DFT results

beta-strontium cyanamide by DD-r2SCANH with spin-orbit coupling → excess of the smallest direct bandgap over the fundamental bandgap at the DD-r2SCANH level 1.01 eV
VBO4 in C2221 by DD-r2SCANH → excess of the smallest direct bandgap over the fundamental bandgap at the DD-r2SCANH level 0.14 eV
Sr$_{3}$Ga$_{2}$O$_{6}$ in I4/mmm, #139 by DD-r2SCANH with spin-orbit coupling → excess of the smallest direct bandgap over the fundamental bandgap at the DD-r2SCANH level 0.68 eV
BiZn$_{2}$VO$_{6}$ in P$\bar{1}$, #2 by DD-r2SCANH with spin-orbit coupling → excess of the smallest direct bandgap over the fundamental bandgap at the DD-r2SCANH level 0.03 eV
In$_{2}$MoO$_{6}$ in P4$_{2}$/mnm, #136 by DD-r2SCANH with spin-orbit coupling → excess of the smallest direct bandgap over the fundamental bandgap at the DD-r2SCANH level 0.00 eV
Na$_{2}$ZnSiO$_{4}$ (sodium zinc orthosilicate) in Pc, #7 by DD-r2SCANH with spin-orbit coupling → excess of the smallest direct bandgap over the fundamental bandgap at the DD-r2SCANH level 0.20 eV
Zr$_{3}$WN$_{6}$ in Iba2, #45 by DD-r2SCANH with spin-orbit coupling → excess of the smallest direct bandgap over the fundamental bandgap at the DD-r2SCANH level 0.00 eV
CaSO4 in P6222 by DD-r2SCANH → excess of the smallest direct bandgap over the fundamental bandgap at the DD-r2SCANH level 0.00 eV
CaP (calcium monophosphide) in P$\bar{6}$2m, #189 by DD-r2SCANH → excess of the smallest direct bandgap over the fundamental bandgap at the DD-r2SCANH level 0.76 eV
LiNbO3-type zinc metatitanate in R3c, #161 by DD-r2SCANH with spin-orbit coupling → excess of the smallest direct bandgap over the fundamental bandgap at the DD-r2SCANH level 0.08 eV
ordered CdSiAs$_{0.5}$P$_{1.5}$ in C2, #5 by DD-r2SCANH with spin-orbit coupling → excess of the smallest direct bandgap over the fundamental bandgap at the DD-r2SCANH level 0.00 eV
ordered Ta$_{0.25}$Nb$_{0.75}$VO$_{5}$ in Pm, #6 by DD-r2SCANH with spin-orbit coupling → excess of the smallest direct bandgap over the fundamental bandgap at the DD-r2SCANH level 0.04 eV
La3In5O12 in Ia-3d by DD-r2SCANH with spin-orbit coupling → excess of the smallest direct bandgap over the fundamental bandgap at the DD-r2SCANH level 0.00 eV
K$_{2}$LiVO$_{4}$ in C2/m, #12 by DD-r2SCANH → excess of the smallest direct bandgap over the fundamental bandgap at the DD-r2SCANH level 0.06 eV
Ca$_{2}$YSbO$_{6}$ in P2$_{1}$/c, #14 by DD-r2SCANH with spin-orbit coupling → excess of the smallest direct bandgap over the fundamental bandgap at the DD-r2SCANH level 0.26 eV
AgPO4 in C2/c by DD-r2SCANH with spin-orbit coupling → excess of the smallest direct bandgap over the fundamental bandgap at the DD-r2SCANH level 0.01 eV